Computed values

HSE06 hybrid DFT run on Al7P4Sb3 in R3, -1% biaxial strain in the (11-20) plane finished: length of lattice vector c = 9.875 Å, density ρ = 3.420 g/cm3, average nearest-neighbour interatomic distance = 2.425 Å, minimum first-shell coordination distance d_min of Sb = 2.611 Å, largest Sb–ligand distance in the first coordination shell = 2.648 Å, out-of-plane strain normal to (11-20) = 0.664 %
r2SCAN meta-GGA run on WC in P4/nmm, +1.5% biaxial strain in the (100) plane finished: length of lattice vector c = 4.626 Å, density ρ = 15.22 g/cm3, average nearest-neighbour interatomic distance = 2.174 Å, minimum first-shell coordination distance d_min of W = 2.174 Å, largest W–ligand distance in the first coordination shell = 2.343 Å, out-of-plane strain normal to (100) = -1.060 % [measured: unstrained WC (hexagonal, P-6m2): density 15.5 g/cm³]